formula, space group, case, functional, remark, result
4H-SiC, P63mc, "Tc on Si's site, in its lowest form at each charge", DD-r2SCAN, not checked against measurements, "lowest principal value of the elastic dipole (positive if it expands the crystal) (charge -1, Fermi level at the valence band top) 9.0 eV; middle principal value of the elastic dipole (positive if it expands the crystal) (charge -1, Fermi level at the valence band top) 9.0 eV; highest principal value of the elastic dipole (positive if it expands the crystal) (charge -1, Fermi level at the valence band top) 12.9 eV"
gas-phase dissociative ionization e⁻ + InPhCl2 → InPhCl + Cl⁺ + 2 e⁻, -, -, B2GP-PLYP-D3(BJ)//ωB97X-D3(BJ), not checked against measurements, thermochemical threshold energy at 0 K 16.79 eV